Computed values

* GaAl4P5 in I-4: SevenNet-l3i5+D3(BJ) (machine-learned potential) elastic tensor component C44 57.84 GPa, highest Γ-point phonon frequency of the simulation cell 412.5 cm^-1, ν_VRH 0.304, empirically estimated Vickers hardness 6.275 GPa, speed of sound (longitudinal, polycrystalline) 7.350 km s⁻¹, aggregate shear-wave velocity VS 3.898 km s⁻¹